Calculated properties

When CsAg2Cl2I (P21/m) is calculated with DFT (PBEsol), the shear modulus (Hill average) is 3.96 GPa, the Young's modulus (Hill average) is 10.60 GPa, the Poisson's ratio (Hill average) is 0.338, the longitudinal speed of sound in a polycrystal is 1.840 km/s, the transverse speed of sound in a polycrystal is 0.911 km/s and the elastic Debye temperature is 96.19 K.
We ran DFT (PBE) on the (10-10) surface of AgLiCl2 (R-3m) (5.4 Å film) and found that its calculated band gap is 2.41 eV.
We ran DFT-LDA on a neutral S vacancy (next to 3 V) in CrVS4 (P-6m2) (24-atom cell, from the pure elements) and found that its formation energy is 2.31 eV.
We ran PET-OMat-S (machine-learned potential) on a (11-20) slab of hafnium niobium nitride HfNbN₂ (P-6m2) (d_slab = 6.1 Å) and found that its surface energy is 2.08 J/m2.